| formula | case | theory | remark | result |
|---|---|---|---|---|
| otherwise H-terminated Si(001)-(2×1) with rebonded SB steps | reaction NH3(g) → NH2* + H* (dissociative adsorption) at two neighbouring rebonded atoms at a step's foot (bare Si and bare Si), surface supercell of 4.73 nm² | transition-state theory on RPBE//r²SCAN+rVV10 | r2SCAN+rVV10 missed its lab check on barriers | common logarithm of the rate constant in s⁻¹ for the adsorbed reactant to cross the barrier at 400 °C 10.8; common logarithm of the rate constant in s⁻¹ for the adsorbed reactant to cross the barrier at 600 °C 11.2; common logarithm of the rate constant in s⁻¹ for the adsorbed reactant to cross the barrier at 800 °C 11.5; common logarithm of the rate constant in s⁻¹ for the adsorbed reactant to cross the barrier at 1000 °C 11.7 |
| Si0.5Ge0.5(100)-(2×1) with one Cl per dimer atom | etch step (*Si)SiCl3 → *SiCl + SiCl2(g) (SiCl2 leaving; once the site has reacted with 2 HCl), cell area 1.22 nm² | transition-state theory on HSE06-D3(BJ)//r²SCAN+rVV10 | r2SCAN+rVV10 missed its lab check on barriers; includes the strain of a crowded layer; one random arrangement of the alloy | log10 of the rate constant for crossing the barrier (in s⁻¹) at 25 °C -14.3; log10 of the rate constant for crossing the barrier (in s⁻¹) at 250 °C -2.5; log10 of the rate constant for crossing the barrier (in s⁻¹) at 600 °C 3.7 |
| α-cristobalite SiO2(101) with 4.9 single silanols per nm² | reaction O-GaMe2* + NH3 → O-GaMe(NH2)* + CH4 (co-reactant's ligand exchange; following O-H* + GaMe3 → O-GaMe2* + CH4; the grafted Ga is bonded to one O and one OH of the surface), 1.63 nm² cell | transition-state theory on rev-vdW-DF2//r²SCAN+rVV10 | r2SCAN+rVV10 missed its lab check on barriers | common logarithm of the rate constant in s⁻¹ for the adsorbed reactant to cross the barrier at 400 °C 2.8 |
| GaN(0001) surface with spectator H adatoms away from the reaction site | reaction AlCH3(g) + NH2* → NH(AlH(CH3))* (insertion in a surface bond) at a surface Ga atom, three out of four top-layer atoms carry H, as does an Ga next to the site, 1.05 nm² simulation cell | transition-state theory on RPBE//r²SCAN+rVV10 | not checked against measurements; a higher saddle may lie on the way; the surface rearranged as it relaxed | common logarithm of the rate constant in s⁻¹ for the adsorbed reactant to cross the barrier at 700 °C 3.8; common logarithm of the rate constant in s⁻¹ for the adsorbed reactant to cross the barrier at 900 °C 5.4; common logarithm of the rate constant in s⁻¹ for the adsorbed reactant to cross the barrier at 1100 °C 6.5 |
| Si(001)-(2×1) with H on the surrounding sites and one subsurface C atom right under the reaction site | reaction Cl* + H* → HCl(g) (recombinative desorption) at neighbouring atoms of two dimers in one row (Si-Cl and Si-H), surface supercell of 2.36 nm² | transition-state theory on HSE06-D3(BJ)//r²SCAN+rVV10 with a ωB97M-V cluster correction | r2SCAN+rVV10 missed its lab check on barriers; the products lie above the transition state; the saddle may be that of another motion | log10 of the rate constant in s⁻¹ at 400 °C -11.0; log10 of the rate constant in s⁻¹ at 600 °C -5.3; log10 of the rate constant in s⁻¹ at 800 °C -1.8; log10 of the rate constant in s⁻¹ at 1000 °C 0.7 |
| Al-substituted GaN(0001) (one Al at the closest equivalent top-layer position with no bond to the reaction site, surface otherwise H-covered) | reaction CH3* + H* → CH4(g) (recombinative desorption) at two neighbouring top atoms (Ga-CH3 and Ga-H), fractional H surface coverage 0.75, slab supercell with 1.05 nm² surface area per side | transition-state theory on HSE06-D3(BJ)//r²SCAN+rVV10 | r2SCAN+rVV10 missed its lab check on barriers | log10 of the rate constant in s⁻¹ at 700 °C -0.4; log10 of the rate constant in s⁻¹ at 900 °C 1.9; log10 of the rate constant in s⁻¹ at 1100 °C 3.5 |